DFT results

WVS2Te2 [P3m1], +4.5% biaxial strain in the (0001) plane by DFT (PBE) => total DOS at the Fermi energy 0.415 states/eV per atom, DOS spin polarization near EF -71.63 %, largest on-site spin moment 0.947 Bohr magnetons
GeBiSbTe4 [R-3m] by rVV10 => ΔHf -0.2 eV per atom
Ge3Sn [P-4m2] by PET-MAD-S 1.6 (machine-learned potential) => mean atomic volume 26 Å³/atom
CuNiCl4 [Cmmm] by DFT (PBEsol) => magnetic moment per atom 0.2 Bohr magnetons per atom
ordered Hf0.5Ti0.5MoC2 [C2/m], -3% uniaxial strain along [010] by LDA (VWN) => mean density of states in a window of roughly ±0.2 eV centred on EF 0.277 states/eV per atom
21R-silicon carbide, -0.8% biaxial strain in the (0001) plane by vdW-DF-C09 => me* 0.51 mₑ [observed: unstrained SiC (α, wurtzite, P63mc): electron mass 0.6 m_e]
Zn3InGaO6 [R3m], +2% uniaxial strain along [0001] by DFT-LDA => computed smallest direct gap 0.737 eV
BaAlSi [P-6m2] by AM05 => mean density of states in a window of roughly ±0.2 eV centred on EF 0.571 states/eV per atom, mean Fermi velocity ⟨vF⟩ 4.230 10⁵ m/s
AgCuSnSe3 [Cm], +1.5% uniaxial strain along [100] by MACE-MPA-0 (machine-learned potential) => elastic strain energy 0.900 meV atom⁻¹, tension-positive uniaxial stress 0.737 GPa
NaYSe2 [R-3m], on the lattice of NaYS2 by PBE0@PBE => computed smallest direct gap 4.312 eV
In3Sb2As [I-4m2] by DFT-LDA => mean atomic volume 32 Å³/atom
B2NAs [P-4m2], -1% biaxial strain in the (110) plane by MACE-MPA-0+D3(BJ) (machine-learned potential) (remark: doubtful: it relaxed to a cell whose proportions differ from the given one's by over 8%; without LO-TO splitting) => highest Γ-point phonon frequency 792 1/cm